First-principles data

| compound | system | functional | remark | result |
|---|---|---|---|---|
| Langmuir–Hinshelwood step MoCl4* + Al* → MoCl3* + AlCl* on the (321) surface of Mo precovered with 5.4 Al per nm² | surface cell area 1.11 nm² | harmonic transition-state theory on RPBE//rev-vdW-DF2 | it may split as it lands; only an estimate, as no saddle converged; may be too fast, as any rise to the separated fragments isn't counted | lg(kf/s⁻¹) at 200 °C, site-normalised, unit coverages 6.8; lg(kf/s⁻¹) at 300 °C, site-normalised, unit coverages 7.9; lg(kf/s⁻¹) at 400 °C, site-normalised, unit coverages 8.7 |
| the reaction RuCp2* → Ru(Cp)* + (Cp)* on Ru(0001) precovered with 7.5 CO per nm² | 1.59 nm² cell | harmonic transition-state theory on r2SCAN+rVV10//rev-vdW-DF2 | the same calculation in rev-vdW-DF2 missed its lab check on clean surfaces' barriers; DFT didn't follow the whole path; may be too fast, as any rise to the separated fragments isn't counted | log10 of the forward rate constant in s⁻¹ at 200 °C 0.7; log10 of the forward rate constant in s⁻¹ at 300 °C 2.8; log10 of the forward rate constant in s⁻¹ at 400 °C 4.3 |
| formation of cyclo[CH2CH2CH2CH2CH2CH2CH2CH]* and H* from cyclo[CH2CH2CH2CH2CH2CH2CH2CH2]* on the Rh(100) facet | - | harmonic transition-state theory on optB88-vdW//rev-vdW-DF2 | the same calculation in rev-vdW-DF2 missed its lab check on barriers | log10 of the forward rate constant in s⁻¹ at 200 °C 8.6; log10 of the forward rate constant in s⁻¹ at 300 °C 9.3; log10 of the forward rate constant in s⁻¹ at 400 °C 9.9; 300 °C reverse rate constant per site at unit coverages, log10(k/s⁻¹) 8.9; log₁₀ of the surface reaction probability per collision from the gas phase at 300 °C 0.0 |
| the reaction AlFI* → AlF* + I* on Al-terminated Ni2Al3(10-11) | - | harmonic transition-state theory on r2SCAN+rVV10//rev-vdW-DF2 | the same calculation in rev-vdW-DF2 missed its lab check on barriers | log10 of the forward rate constant in s⁻¹ at 200 °C 9.7; log10 of the forward rate constant in s⁻¹ at 300 °C 10.1; log10 of the forward rate constant in s⁻¹ at 400 °C 10.4; 300 °C reverse rate constant per site at unit coverages, log10(k/s⁻¹) 4.4 |
| formation of AlH3* and N(CH3)3* from AlH3(N(CH3)3)* on the NiAl(100) surface terminated by Al atoms | - | harmonic transition-state theory on rev-vdW-DF2 | this method missed its lab check on barriers | log10 of the forward rate constant in s⁻¹ at 200 °C 3.9; log10 of the forward rate constant in s⁻¹ at 300 °C 5.7; log10 of the forward rate constant in s⁻¹ at 400 °C 7.0; 300 °C reverse rate constant per site at unit coverages, log10(k/s⁻¹) 6.7; log₁₀ of the surface reaction probability per collision from the gas phase at 300 °C 0.0 |
| reaction Al(CH3)3* → Al(CH3)2* + CH3* on Al-terminated RuAl(100) precovered with 1.9 chd per nm² | 1.61 nm² cell, chd: 1,3-cyclohexadiene | harmonic transition-state theory on rev-vdW-DF2 | this method missed its lab check on clean surfaces' barriers | log10 of the forward rate constant in s⁻¹ at 200 °C 4.2; log10 of the forward rate constant in s⁻¹ at 300 °C 5.8; log10 of the forward rate constant in s⁻¹ at 400 °C 6.9; log10(reaction probability per collision from the gas) at 300 °C, site blocking by the layer ignored -0.5 |
| the reaction SiFI2* → SiFI* + I* on Ni/Si-terminated NiSi(010) (axes b < a < c) | - | harmonic transition-state theory on RPBE//rev-vdW-DF2 | - | log10 of the forward rate constant in s⁻¹ at 200 °C 11.1; log10 of the forward rate constant in s⁻¹ at 300 °C 11.2; log10 of the forward rate constant in s⁻¹ at 400 °C 11.3; 300 °C reverse rate constant per site at unit coverages, log10(k/s⁻¹) 3.9 |
| the reaction SiI2CH2CHCH2* → CH2CHCH2* + SiI2* on Co/Si-terminated CoSi2(110) | - | harmonic transition-state theory on rev-vdW-DF2 | this method missed its lab check on barriers; no saddle, and the path may rise further | log10 of the forward rate constant in s⁻¹ at 200 °C 2.6; log10 of the forward rate constant in s⁻¹ at 300 °C 4.7; log10 of the forward rate constant in s⁻¹ at 400 °C 6.1 |